{"compound": "cyclo-C(CCH3)CHCHCHCH adsorbed on the Co/Si-terminated CoSi2(110) surface", "method": "rev-vdW-DF2", "remark": "this method missed its lab check; the surface itself rearranges", "formation energy (against CH4(g) and H2(g)) [eV]": 6.36}
{"compound": "CH2CHC on η2-CuAl(001) with mixed Al/Cu termination (cell axes ordered b < c < a)", "method": "rev-vdW-DF2", "remark": "this method missed its lab check", "formation energy (against CH4(g) and H2(g)) [eV]": 3.69}